At the HSE06 hybrid DFT level, a •Si≡O3 center with S added close to the SiO₂/4H-SiC{0001} interface (a-SiO₂, 4.6 Å from interface 1 with the Si-terminated (0001) face of 4H-SiC) (remark: one site in one model; shallow levels aren't counted; a lower structure may be missing) shows a stable charge state in the p-type limit (E_F at the top of the 4H-SiC valence band) of 0.00 e and an equilibrium defect charge with E_F aligned to the bottom of the conduction band of 4H-SiC of -1 e.